Task: estimate the rev-vdW-DF2 result for subsurface interstitial Cl under the Si-terminated NiSi2(111) surface (2.0 Cl atoms/nm², most stable site 2.58 to 5.16 Å deep) (remark: a whole plane shifted sideways, so it may depend on the slab's size).
Answer: vertical position of Cl above the clean surface's outermost atoms -4.80 Å, d_min(Cl–Ni) 2.11 Å, d_min(Cl–Si) 2.17 Å and partial charge on Cl from Bader analysis -0.89 e

Task: estimate the PBEsol result for antipolar orthorhombic ZrO2 (Pbca) with 6.25% of the cations replaced by Y and 3.12% of the anions by F (cell and ions relaxed to zero stress, single Zr30Y2O62F2 SQS cell) (remark: not checked against measurements).
Answer: relative energy with respect to the ferroelectric Pca2_1 phase -8.9 meV per formula unit

Task: estimate the r²SCAN+rVV10 result for wurtzite Zn0.67Mg0.33O with Zr on 2.08% of the cation sites and compensating vacancies on 2.08% of the cation sites (stress-free, one quasi-random Zn30Mg16ZrO48 cell).
Answer: average Z*_Born(O) for directions perpendicular to c -1.97 e and mean transverse (Born) effective charge Z*T of O for displacement and polarization along c -2.05 e

Q: What does RPBE on r²SCAN geometries give for the point defect Cu(i) in NbB2 (niobium diboride) (space group P6/mmm) (remark: not checked against measurements; it pushes an atom of B off its site)?
A: The dissolution energy of Cu, referenced to bulk Cu is 6.04 eV.

Q: What does LAK with a full core hole on r²SCAN geometries give for an O atom (neighbours Ga at 1.80 Å (which has 4 O), Zn at 1.92 Å (4 O), Zn at 1.94 Å (2 O); 2.68 Å from the defect) at an O vacancy (charge 0; the missing O was bonded to 1 Ga and 2 Zn; nearest metals Zn at 1.4 Å, Zn at 1.6 Å, Ga at 1.6 Å, Zn at 3.5 Å and Ga at 3.6 Å) in a-InGaZnO4 at a low density of 5.24 g/cm³ (remark: such values missed their lab check; a learned potential made the glass)?
A: The E_onset(with defect) − E_onset(without defect) for the same atom's O K-edge absorption is -0.11 eV and the shift of the intensity-weighted mean energy of the O K-edge absorption vs. the same atom with the defect absent is 0.10 eV.

Q: What does B2GP-PLYP-D3(BJ)//ωB97X-D3(BJ) give for the gas-phase dissociative ionization e⁻ + Zr(CH2tBu)Cl3 → Zr(CH2tBu)Cl2⁺ (rearranged) + Cl + 2 e⁻ (remark: not checked against measurements)?
A: The 0 K thermochemical threshold energy is 11.34 eV.

Q: What does ωB97M-V//r²SCAN+rVV10 with a CCSD(T) cluster correction give for the reaction Si-H* + GaMe3 → Si-GaMe2* + CH4 (ligand exchange on a hydrogen-ended surface) on hydrogen-terminated (100) surface of Si0.5Ge0.5 (2×1 reconstruction, one H per dimer atom) (1.22 nm² slab cell) (remark: not checked against measurements; one random arrangement of the alloy)?
A: The Ea (relative to the adsorbed state) is 1.33 eV, the saddle-point energy relative to the separated reactants is 0.78 eV, the activation energy of the reverse reaction starting from the adsorbed products is 1.91 eV and the overall kinetic barrier for reaction and desorption (largest cumulative climb between any state and a later one) is 1.33 eV.

Task: estimate the PBEsol result for the step edge parallel to [1-10] between (110) terraces of Ta (tantalum) (space group Im-3m) (one atomic layer in height, derived from (5 5 -2) without reconstruction, steps separated by terraces of width 8.2 Å).
Answer: step relaxation energy per period (unrelaxed minus relaxed) 433 meV, number of extra broken bonds per step period relative to the terraces (3.41 Å cutoff) 4, translational period parallel to the ledge 4.64 Å and step height 2.32 Å

Task: estimate the rev-vdW-DF2 result for an ordered monolayer of the phosphonic acid C12H27O3P (R-PO(OH)2 → RPO3H* + H*, R = dodecyl, H* on a surface anion) on bare wurtzite ZnO(10-10) (2.98 molecules per nm², 1 per cell) (remark: this kind of calculation missed its lab check; protons moved, so the layer isn't quite the equation's product).
Answer: ML thickness (top atom of uncoated substrate to top atom of film, leaving out H) 11.6 Å

Task: estimate the HSE06 result for the point defect S(O) in monoclinic zirconium dioxide (space group P21/c) (3-fold Zr-coordinated O site, mean distance 2.09 Å, total magnetic moment 0 μB for q = +6 and 1 μB for q = +5, metastable configuration for q = +6) (remark: it has rearranged away from the named sites; one charge is never the lowest (negative U); an unsure charge correction; such energies were too low in their lab check).
Answer: vertical photoluminescence energy for electron capture at charge +6 0.87 eV

Q: What does HSE06 give for Al3Ir (space group P63/mmc) (remark: not checked against measurements; the lattice has imaginary phonons at 295 K in one or more functionals)?
A: The ρ₀λ product along a (constant mean free path approximation) is 35.5 ×10⁻¹⁶ Ω m², the ρ₀λ product along c (constant mean free path approximation) is 20.9 ×10⁻¹⁶ Ω m² and the orientation-averaged ρ₀λ figure of merit in the constant-mean-free-path approximation is 28.8 ×10⁻¹⁶ Ω m².

Q: What does transition-state theory on rev-vdW-DF2//r²SCAN+rVV10 (no better than guessing on published processes) give for the initial uptake of Mo(CO)6 after the inhibitor hexafluoroacetylacetone (enol) (100 Pa; a layer with a one-molecule gap in each cell wherever it stays) on pristine W(110) compared with an amorphous Si3N4 surface carrying 4.3 NH2 and 4.3 NH groups per nm² (10 Pa precursor partial pressure) (remark: this method missed its lab check on sticking probabilities; first steps on ideal surfaces, not a film's selectivity; one patch of a glass that a learned potential made; the slab has a lower form; this approach missed its lab check on selectivity; uptake on W(110) may be too high)?
A: The log10 uptake rate on W(110) minus log10 uptake rate on Si3N4 at 150 °C is 15.9, the log10 uptake rate on W(110) minus log10 uptake rate on Si3N4 at 250 °C is 13.5 and the log10 uptake rate on W(110) minus log10 uptake rate on Si3N4 at 350 °C is 11.9.

Task: estimate the scalar-relativistic MP2 result for the isolated neutral Kr–Ru diatomic system (different orbitals for different spins, lowest state found) (remark: unlike r2SCAN's).
Answer: number of spin-up minus spin-down electrons with the atoms 2.4 Å apart 2

Task: estimate the transition-state theory on HSE06-D3(BJ)//r²SCAN+rVV10 result for the reaction Si-H* + HfCl4 → Si-Cl* + HfHCl3 (ligand's swap with surface hydrogen) on 2×1-reconstructed Si(100) with each dimer atom terminated by one H (1.18 nm² slab cell) (remark: not checked against measurements; the products lie above the transition state).
Answer: log10 r (r in s⁻¹ per free site), from the gas phase at 1 Torr and 100 °C -6.2, log10 r (r in s⁻¹ per free site), from the gas phase at 1 Torr and 200 °C -4.8, log10 r (r in s⁻¹ per free site), from the gas phase at 1 Torr and 300 °C -3.8, log10 r (r in s⁻¹ per free site), from the gas phase at 1 Torr and 400 °C -3.1, log₁₀ of the first-order rate constant for reaction from the adsorbed state, in s⁻¹, at 100 °C -2.7 and log₁₀ of the first-order rate constant for reaction from the adsorbed state, in s⁻¹, at 200 °C 0.4

Task: estimate the PBE0-D3(BJ)//ωB97X-D3(BJ) result for the gas-phase addition MoO2F2 + N2H4 → MoO(NH2NH)(OH)F2 (remark: not checked against measurements).
Answer: enthalpy of reaction at 298 K -58.4 kJ mol⁻¹

Q: What does rev-vdW-DF2 give for gaseous Zr(C14H20NSi2)(NMe2) (C14H20NSi2 has SMILES C[Si](C)([N-][Si](C)(C)[c-]1cccc1)[c-]1cccc1) (from the crystal with space group P21/c, 4 formula units per primitive cell)?
A: The dipole moment μ is 1.07 D, the average zirconium–nitrogen bond length is 2.132 Å and the average zirconium–carbon bond length is 2.545 Å.